Computed values

We ran HSE06 ΔSCF on r2SCAN+rVV10 geometries on a surface Hf atom (bonded to 6 O, and to O of the adsorbate; 1.8 Å below the adsorbate-free surface's top heavy atom; one of 2 alike) beside reacted HCOOH (split into CHO2 (on Hf) and H (on O)) on HfO2(-111) (monoclinic, hydroxylated, 2.3 terminal OH nm⁻² + 2.3 bridging OH nm⁻²) (coverage 0.76 per nm²) (remark: its lab check passed, but had no case like this; other products may be lower; less sure for a transition metal in a compound) and found that its ΔBE(Hf 4f7/2) vs. the substrate peak is 0.17 eV.